| formula | symmetry | method | E$_{form}$ [eV atom⁻¹] |
|---|---|---|---|
| Ag$_{3}$Pt | No. 221 | DFT-PBEsol | 0.01 |